Simulation summary

At the hybrid DFT (HSE06) level, SbCl<sub>5</sub> (P6<sub>3</sub>/mmc) shows a calculated electronic band gap of 2.91 eV.
At the r2SCAN+rVV10 level, the (110) surface of Zr3In (P4/mmm) shows a surface energy of 1.69 J/m2.
According to Boltzmann equation in the hybrid HSE06, Gd2H4S (R-3m) (remark: without scattering by spins) has a ratio of maximum to minimum directional lattice thermal conductivity at 300 K from the Boltzmann transport equation with HSE06 of 1.41, a HSE06 lattice thermal conductivity along the least conductive direction at 300 K of 12.52 W/(m·K) and a mean phonon thermal conductivity at 300 K from Boltzmann transport with the HSE06 hybrid functional of 15.94 W/(m·K).
According to r2SCAN+rVV10, SrBi2Te4 (R-3m) has a static ε<sub>r</sub> of 36.0.
At the DFT (r2SCAN) level, Hg2CdS3 (Cc) shows a mean atomic volume of 25.8 Å³ per atom.
At the r2SCAN+U level, SrCr<sub>2</sub>O<sub>6</sub> (C2/m) shows a mean atomic volume of 12.7 Å³ per atom.
According to HSE06 with independent particles, at long wavelengths, MgGa<sub>2</sub>SnN<sub>4</sub> (Pmn2<sub>1</sub>) (wavelength: 248) has a static refractive index (HSE06, independent-particle approximation) of 2.21 and a static birefringence Δn (HSE06, IPA) of 0.025.
At the DFT (r2SCAN) level, the (11-22) facet of Mn<sub>4</sub>FeGe<sub>3</sub> (P-31m) shows a work function φ of 4.32 eV.
According to DFT (r2SCAN), Sc<sub>5</sub>Pt<sub>4</sub>Hg (P4/mmm) has a mean atomic volume of 18.4 Å³ per atom.
At the hybrid DFT (HSE06) level, Pm<sub>2</sub>SiO<sub>4</sub>Se (Pbcm) (remark: 4f levels left out) shows a calculated direct gap E<sub>g</sub>^dir of 3.69 eV.
At the DFT (r2SCAN) level, CoCO3 (R-3c) shows a ΔE<sub>f</sub> of -1.38 eV per atom. Measurements on it find a formation enthalpy of -172.39 kcal/mol, or -1.4951 eV/atom (298 K).
At the r2SCAN+rVV10 level, CaAg<sub>6</sub>Ge<sub>2</sub> (P4/mmm) shows a shear modulus of 27 GPa and a modulus of elasticity in tension of 74 GPa.
At the hybrid DFT (HSE06) level, Y2NiMnO6 (P21/c) (temperature: 300) (remark: without scattering by spins) shows a largest principal value of the lattice thermal conductivity tensor at 300 K (HSE06, phonon BTE) of 7.60 W/(m·K), an average isotopically pure lattice thermal conductivity at 300 K (BTE, HSE06) of 7.20 W/(m·K), an a-axis lattice thermal conductivity at 300 K (BTE, HSE06) of 7.28 W/(m·K), a BTE-calculated LTC along the b axis at 300 K using HSE06 of 6.73 W/(m·K) and a κ<sub>L</sub> along c at 300 K (HSE06, phonon BTE) of 7.30 W/(m·K).
According to Boltzmann equation in r2SCAN, Mg<sub>2</sub>ZnO<sub>3</sub> (Immm) (temperature: 300) has an average lattice thermal conductivity at 300 K (r2SCAN) of 17.35 W/(m·K), a lattice contribution to the thermal conductivity along the least conducting axis at 300 K, calculated by solving the BTE with the r²SCAN functional of 15.81 W/(m·K), a mean phonon Γ/ω (r2SCAN, 300 K) of 1.9 % and a fraction of the phonon thermal conductivity carried by interband tunneling at 300 K (r2SCAN BTE) of 3.06 %.
According to Boltzmann equation in r2SCAN+rVV10, HfZrS<sub>6</sub> (Pm) has a fraction of the phonon thermal conductivity carried by interband tunneling at 300 K (r2SCAN BTE) of 0.99 %, a κ<sub>lat</sub> anisotropy (most conductive over least conductive direction) at T = 300 K in r2SCAN with a dispersion correction of 12.8, a lattice contribution to the thermal conductivity along the least conducting axis at 300 K, calculated by solving the BTE with the r²SCAN functional of 1.68 W/(m·K), a mean relative phonon linewidth at 300 K (dispersion-corrected r2SCAN) of 1.2 % and an average κ<sub>L</sub> at 300 K (BTE, r2SCAN) of 11.21 W/(m·K).
According to DFT (r2SCAN), HfNbInC (P-3m1) has a compression modulus of 154 GPa.